* IrAlO4 (Cmmm): r²SCAN volume 10 Å³ per atom
* AgCu7 (P-6m2), 9 GPa: r²SCAN theoretical bandgap 0.0 eV
* CaV7O12 (Im-3): r²SCAN (remark: doubtful: it includes the strain energy of another functional's geometry) enthalpy of formation -2.7 eV/atom
* LuFeSi (Pnma): PBEsol bulk modulus B_0 141 GPa
* FePd3Ni4 (I4/mmm): PET-OMat-S (machine-learned potential) volume 13 Å³ per atom
* ZrNi2Si (P63/mmc): MS-PBEl (remark: doubtful: it includes the strain energy of another functional's geometry) enthalpy of formation -0.7 eV/atom
* NiAs-type barium oxide, (11-20) biaxial strain, ε = -2.4%: revM06 theoretical bandgap 5.4 eV; vs experimental value: unstrained BaO (NaCl structure, Fm-3m): band gap 3.98 eV (2 K, direct, at X)
* LiScPb2O6 (R3): N12-SX conduction-band effective mass 0.42 m₀